| Compound | Symmetry | System | Functional | Remark | Log10 of the vacancies per host atom needed to trap half of the S (100 °C) | Log10 of the vacancies per host atom needed to trap half of the S (400 °C) | Log10 of the vacancies per host atom needed to trap half of the S (800 °C) |
|---|---|---|---|---|---|---|---|
| orthorhombic MoN | Pnma | S bound to the N vacancy | DFT (r2SCAN) | not checked against measurements; the small cell strains the interstitial, raising its energy | -58.3 | -32.1 | -20.0 |
| cubic AlNi3 | Pm-3m | S bound to the Ni vacancy | RPBE on rescaled r2SCAN geometries | not checked against measurements; run without spin, though r2SCAN would give the crystal moments | -31.5 | -18.4 | -12.3 |
| hexagonal WC | P-6m2 | S bound to the C vacancy | r2SCAN+rVV10 on rescaled r2SCAN geometries | not checked against measurements | -104.7 | -57.8 | -36.0 |